Simulation summary

1. GeO$_{8}$Si$_{2}$Ti (Immm, No. 71): DFT (PBEsol) hole effective mass (harmonic mean over directions) 1.480 m0, modulus of rigidity (Hill average) 153.1 GPa, polycrystalline Young's modulus (Hill) 383.4 GPa, maximum phonon frequency at Γ (simulation cell) 880.1 cm⁻¹, excess enthalpy over a mechanical mixture of Cmmm GeSiO$_{4}$ and Cmmm TiSiO$_{4}$ 26.50 meV per atom, isotropic Poisson ratio (VRH) 0.252
2. O$_{8}$Sr$_{3}$TaV (R3m, No. 160): DFT (PBEsol) (remark: doubtful) hole effective mass (harmonic mean over directions) 2.407 m0
3. PbCd5Se6 (R3): r2SCAN meta-GGA hole effective mass (harmonic mean over directions) 1.049 m0
4. Na5H4Cl (Immm): HSE06 hybrid DFT (remark: doubtful) hole effective mass (harmonic mean over directions) 1.780 m0